Computed values

r2SCAN gives CaGa3La2 [P4/mmm, no. 123] a mean atoms-in-molecules (AIM) basin volume for Ca of 14.6 Å3, a mean atoms-in-molecules (AIM) basin volume for La of 24.9 Å3 and a mean atoms-in-molecules (AIM) basin volume for Ga of 30.6 Å3. r2SCAN predicts that La3P2Rh7 [Cmmm, no. 65] has a mean atoms-in-molecules (AIM) basin volume for La of 19.2 Å3, a mean atoms-in-molecules (AIM) basin volume for Rh of 18.8 Å3 and a mean atoms-in-molecules (AIM) basin volume for P of 13.8 Å3. r2SCAN gives CaO6SiTe [P312, no. 149] a mean atoms-in-molecules (AIM) basin volume for Ca of 12.2 Å3, a mean atoms-in-molecules (AIM) basin volume for Si of 2.6 Å3, a mean atoms-in-molecules (AIM) basin volume for Te of 8.5 Å3 and a mean atoms-in-molecules (AIM) basin volume for O of 13.9 Å3. r2SCAN gives Cl3O10Se2Y5 [C2/m, no. 12] a mean atoms-in-molecules (AIM) basin volume for Y of 12.7 Å3, a mean atoms-in-molecules (AIM) basin volume for Se of 14.6 Å3, a mean atoms-in-molecules (AIM) basin volume for Cl of 30.3 Å3 and a mean atoms-in-molecules (AIM) basin volume for O of 13.9 Å3.